Calculated properties

According to PBEsol, Co2Si [#194] has an average DOS within approximately ±0.2 eV of the Fermi level of 0.924 states/eV per atom.
At the r2SCAN+D3(BJ) level, Cs2CaH2Cl2 [#123] shows a calculated direct band gap of 4.362 eV.
According to PET-MAD-S 1.6 (machine-learned potential), hexagonal TaB2 has a wavenumber of the lowest-lying optical phonon at the Brillouin zone centre (negative if imaginary) of 417.7 cm-1.
According to PBEsol, ordered SnS0.5Se0.5 [#166] has an enthalpy of formation of -0.45 eV per atom.